At the HSE level, ordered Mg0.2Zn0.8Se (space group P3m1) shows a magnetic moment per atom of 0.00 μ_B/atom.

According to r²SCAN, SrMg(TeO3)2 (space group P21/c) has a magnetic moment per atom of 0.00 μ_B/atom.

At the GGA-PBEsol level, PrCr2Si2C (space group P4/mmm) (remark: 4f moments left out; the magnetic order is undecided) shows a magnetic moment per atom of 0.16 μ_B/atom.

At the r²SCAN+rVV10 level, MgTe (magnesium telluride) (space group P42/mnm) shows a magnetic moment per atom of 0.00 μ_B/atom.